{"compound": "MnCo5Ga6", "space_group": "Immm", "method": "r²SCAN", "a-axis lattice constant [Å]": 4.061, "lattice parameter b [Å]": 5.843, "unit-cell parameter c [Å]": 12.21, "crystal density [g/cm^3]": 8.806, "mean NN distance [Å]": 2.468, "minimum distance between any two atoms [Å]": 2.442}
{"compound": "Fe2NiTe2", "system": "V substituting for Fe in a sheet, 1 in 8", "method": "GGA-PBEsol", "a-axis lattice constant [Å]": 4.544, "lattice parameter b [Å]": 5.960, "geometric thickness (center to center of the outermost atoms) [Å]": 3.873, "⟨d_NN⟩ at the dopant site [Å]": 2.046, "relative variation of the area per atom [%]": 0.243}
{"compound": "CeIrSn", "space_group": "P-62m", "system": "Ag substituting for Ir (Ag_Ir) (next to 3 Ce and 6 Sn), substitution level 1/9", "method": "GGA-PBEsol", "a-axis lattice constant [Å]": 7.419, "unit-cell parameter c [Å]": 4.052, "mean dopant–neighbour distance over the 9 closest atoms [Å]": 2.917, "ΔV/V (per-atom volumes) [%]": 1.290}
{"compound": "Ti5Mo5Ge3Si3", "space_group": "Cm", "system": "Zr substituting for Ti (Zr_Ti) (next to 2 Ge, 2 Mo, 3 Si and 4 Ti), substitution level 1/10", "method": "r²SCAN", "a-axis lattice constant [Å]": 9.135, "lattice parameter b [Å]": 9.111, "unit-cell parameter c [Å]": 7.391, "mean dopant–neighbour distance over the 11 closest atoms [Å]": 2.873, "ΔV/V (per-atom volumes) [%]": 1.169}
{"compound": "Ni2CuAl2", "space_group": "R3m", "method": "r²SCAN", "a-axis lattice constant [Å]": 2.670, "unit-cell parameter c [Å]": 29.50, "crystal density [g/cm^3]": 6.427, "mean NN distance [Å]": 2.470, "minimum distance between any two atoms [Å]": 2.449}
{"compound": "Hf2VC3", "space_group": "P-3m1", "system": "Ge substituting for C (Ge_C) (next to 3 Hf and 3 V), substitution level 1/12", "method": "r²SCAN", "a-axis lattice constant [Å]": 3.261, "unit-cell parameter c [Å]": 7.693, "ΔV/V (per-atom volumes) [%]": 5.084}
{"compound": "dinickel germanide", "space_group": "P63/mmc", "system": "Mo substituting for Ge (Mo_Ge), with 16.7% molybdenum", "method": "r²SCAN", "a-axis lattice constant [Å]": 4.021, "unit-cell parameter c [Å]": 5.000, "mean dopant–neighbour distance over the 11 closest atoms [Å]": 2.526, "ΔV/V (per-atom volumes) [%]": 1.414}
{"compound": "CeZn2Al2", "space_group": "I4/mmm", "method": "GGA-PBEsol", "a-axis lattice constant [Å]": 4.150, "unit-cell parameter c [Å]": 10.73}